DFT results

β-silicon nitride, Ge replacing Si next to a N vacancy, charge -2, spin 1/2, on the N site with 3 Si at a mean 1.74 Å, about Cs symmetry, nucleus: Si with 4 N at 1.72 to 1.75 Å, 5.16 Å from the atom with the most spin, mean of 2 alike
functional: DD-PBE0 on HSE06 geometries
local spin population from Voronoi analysis: 0.007 electrons

ZnO in the P63mc structure containing 8.8×10²⁰ hydrogen impurities per cubic centimeter on 2.08% of the oxygen lattice positions, regular array of uncharged dopant atoms, r2SCAN-optimized cell of the undoped host, site point group 3m
functional: r2SCAN meta-GGA
remark: not checked against measurements; another form is close in energy, and other methods may prefer it
average distance from H to its nearest neighbors: 2.020 Å
magnitude of the H off-centring from the lattice site: 0.01 Å
mean nearest-neighbour distance at the substitution site in the pristine host: 1.973 Å
mean stress-free linear lattice strain: 0.061 %
c-axis strain εc for an unconstrained cell: 0.155 %
linear strain transverse to c on releasing the cell constraint: 0.013 %

a-In–Ga–Zn–O with cation ratio In:Ga:Zn = 10:1:1, In atom (bonded to 6 O at 2.09 to 2.31 Å), undefected host, quenched structure no. 4
functional: HSE06 on r2SCAN geometries
remark: such values missed their lab check, which had only other elements; a learned potential made the glass
¹¹⁵In quadrupolar coupling constant C_Q: -233 MHz

amorphous InGaZnO4 (cooled at 3 K/ps), In atom (bonded to 6 O; 3.94 Å from the defect) at interstitial H (charge -1; as H on metal; nearest metals Ga at 1.6 Å, Zn at 1.8 Å, Zn at 2.5 Å, Ga at 2.6 Å and Zn at 2.7 Å)
functional: HSE06 on r2SCAN geometries
remark: such values missed their lab check, which had only other elements; a learned potential made the glass; usually not the lowest form at this charge
¹¹⁵In quadrupolar coupling constant C_Q: -275 MHz

unimolecular gas-phase decomposition of Pt(CO)2(NH3) to Pt(CO)(NH3) + CO
functional: CCSD(T)//ωB97X-D3(BJ)
remark: not checked against measurements
bond dissociation energy at 0 K: 0.45 eV

monoclinic (P21/c) ZrO2 with Si on 6.25% of the cation sites, clamped to the polar phase's (001) plane at 0% biaxial strain, in its own lowest orientation, one quasi-random Zr30Si2O64 cell
functional: DFT-LDA
remark: not checked against measurements
shortest cell edge in the pseudocubic setting: 5.004 Å
intermediate pseudocubic lattice constant: 5.237 Å
pseudocubic long-axis length: 5.318 Å

gaseous InHCl2⁺, doublet, cation of: dichlorohydridoindium
functional: ωB97X-D3(BJ)
harmonic vibrational frequency of mode 1 of 6 (ascending order): 194 1/cm
harmonic vibrational frequency of mode 2 of 6 (ascending order): 202 1/cm
harmonic vibrational frequency of mode 3 of 6 (ascending order): 388 1/cm
harmonic vibrational frequency of mode 4 of 6 (ascending order): 403 1/cm
harmonic vibrational frequency of mode 5 of 6 (ascending order): 413 1/cm
harmonic vibrational frequency of mode 6 of 6 (ascending order): 2056 1/cm

cyclo[C(CH2)CHCHCHCH]* + * → cyclo[C(CH2)CCHCHCH]* + H* over Pt(111)
functional: r2SCAN+rVV10//rev-vdW-DF2
remark: the same calculation in rev-vdW-DF2 missed its lab check
forward activation barrier from the adsorbed reactant: 1.42 eV
Ea,app (from the gas-phase reactant): -2.54 eV

hydroxylated α-Al2O3(0001) termination with 15.3 μ-OH/nm², Hf atom (in C12H30HfN3; bonded to 3 N, and to 3 O of the surface) of the adsorbed product of the step O-H* + Hf(NEt2)4 → O-Hf(NEt2)3* + HNEt2, areal coverage of 0.73 per square nanometer
functional: r2SCAN ΔSCF on r2SCAN+rVV10 geometries
remark: not checked against measurements; the product may have lower forms; less sure for a transition metal in a compound
core-level Hf 4f7/2 binding-energy shift (relative to Hf bonded to 4 N in gaseous Hf(NEt2)4): -0.58 eV
initial-state part of the Hf 4f7/2 shift (relative to Hf bonded to 4 N in gaseous Hf(NEt2)4): 0.01 eV
final-state (screening) part of the Hf 4f7/2 shift (relative to Hf bonded to 4 N in gaseous Hf(NEt2)4): -0.59 eV

aqueous-phase reaction of HF2⁻ with SiH(OH)2-SiH3 (Si cluster model) that breaks the Si-Si bond, 3 added explicit waters, c(etchant) = 1 mol/L, along the associative path
functional: ωB97M-V/SMD//B3LYP-D4
remark: this method missed its lab check
free energy of the pre-reaction complex with respect to the isolated reactants at 25 °C: 10.7 kJ mol⁻¹
activation free energy from the separated reactants to the first transition state (Si–F bond formation) at 25 °C: 48.5 kJ mol⁻¹
G(first intermediate, adduct) − G(separated reactants) at 25 °C: 28.4 kJ mol⁻¹
free energy of the second transition state (Si–Si bond breaking) with respect to the isolated reactants at 25 °C: 51.4 kJ mol⁻¹
free energy of intermediate 2, with the bond cleaved and a new group on the centre, relative to the isolated reactants at 25 °C: 28.9 kJ mol⁻¹
ΔG(separated reactants → H-transfer TS3) at 25 °C: 33.7 kJ mol⁻¹

ClF3 adsorbed on amorphous SiO2 with 4.1 Si-CH3 per nm², coverage 0.69 per nm², intact
functional: r2SCAN+rVV10
remark: one small patch, and a learned potential made the glass; at best metastable, as a reacted form is lower in r2SCAN+rVV10
net atoms-in-molecules (Bader) charge on the adsorbate: -0.06 e
adsorption-induced change in vacuum level, ΔE_vac: 0.13 eV

bare MgO(100), Cl atom (bonded to Al, and to Mg of the surface) of intact adsorbed AlMe2Cl, coverage 0.71 per nm²
functional: HSE06 ΔSCF on r2SCAN+rVV10 geometries
remark: not checked against measurements
core-level Cl 2p3/2 binding-energy shift (relative to Cl bonded to Al in gaseous AlMe2Cl): -2.06 eV

Cl interstitial in an amorphous Ga-Zn mixed oxide (Ga:Zn = 2:1 by moles of metal), charge -1, as a chloride ion, with Cl bonded to Ga at 2.36 Å
functional: r2SCAN meta-GGA
remark: a learned potential made the glass
largest harmonic vibrational wavenumber with only the defect atoms free to move: 234 1/cm
net charge on that Cl (Bader partitioning): -0.69 e

Cl⁻ production by DEA to gas-phase TiCl(NH3) with Ti(NH3) as the neutral fragment
functional: PBE0-D3(BJ)//ωB97X-D3(BJ)
remark: not checked against measurements; a ground state's spin is unsure
thermodynamic threshold energy at 0 K: 1.51 eV

nitrogen diffusion from below toward the θ-CuAl2(001) surface with Al termination, most weakly bound atom of a 5.5 atoms/nm² N adlayer (4 per cell), the rest remaining adsorbed, from its most stable site at a depth of 2.15–4.3 Å to its most stable subsurface site within 2.15 Å of the surface
functional: BEEF-vdW on rescaled rev-vdW-DF2 geometries
remark: not checked against measurements
zero-point-exclusive overall barrier height: 1.05 eV

hydroxylated (-111) surface of monoclinic ZrO2 with 4.5 bridging OH groups per nm², C atom (in C4H12NSi; bonded to 2 H, N and C; one of 2 alike) of the adsorbed product of the step O-H* + SiH2(NEt2)2 → O-SiH2(NEt2)* + HNEt2, areal coverage of 0.75 per square nanometer
functional: r2SCAN ΔSCF on r2SCAN+rVV10 geometries
remark: not checked against measurements; the product may have lower forms
core-level C 1s binding-energy shift (relative to C bonded to 2 H, N and C in gaseous SiH2(NEt2)2): -0.49 eV
initial-state part of the C 1s shift (relative to C bonded to 2 H, N and C in gaseous SiH2(NEt2)2): 0.52 eV
final-state (screening) part of the C 1s shift (relative to C bonded to 2 H, N and C in gaseous SiH2(NEt2)2): -1.01 eV